First-principles data

compound  space group  theory  remark  result
NaCoIO6  P312  r2SCAN+U  the magnetic order is undecided  maximum atomic magnetic moment μ_max 0.91 μB; μ_0M_s 0.11 T; min(E_non-FM) − EFM 0.0 meV per magnetic atom
U5O13  Pbam  r2SCAN+U  -  maximum atomic magnetic moment μ_max 0.90 μB; μ_0M_s 0.00 T; min(E_non-FM) − EFM -11.7 meV per magnetic atom
Ba2NiPoO6  Fm-3m  r2SCAN+U  -  maximum atomic magnetic moment μ_max 1.65 μB; μ_0M_s 0.00 T; min(E_non-FM) − EFM -78 meV per magnetic atom
Gd2Re2Al  Immm  r2SCAN meta-GGA  -  maximum atomic magnetic moment μ_max 7.12 μB; μ_0M_s 1.54 T; abs(P(EF)) 7 %; min(E_non-FM) − EFM 5 meV per magnetic atom
K3MoF6  P2_1/c  r2SCAN+U  the magnetic order is undecided  maximum atomic magnetic moment μ_max 1.75 μB; μ_0M_s 0.20 T; min(E_non-FM) − EFM 0.0 meV per magnetic atom
Sc2MnRh5B2  P4/mbm  GGA-PBE  -  maximum atomic magnetic moment μ_max 3.60 μB; μ_0M_s 0.00 T; abs(P(EF)) 0.0 %; min(E_non-FM) − EFM -13 meV per magnetic atom
Sr2La2Cu3O10  I4/mmm  r2SCAN meta-GGA  -  maximum atomic magnetic moment μ_max 0.54 μB; μ_0M_s 0.00 T; abs(P(EF)) 0.0 %; min(E_non-FM) − EFM -9.7 meV per magnetic atom
NiFeO3  R-3  r2SCAN+U  the magnetic order is undecided  maximum atomic magnetic moment μ_max 3.51 μB; μ_0M_s 0.48 T; abs(P(EF)) 100 %; min(E_non-FM) − EFM -57 meV per magnetic atom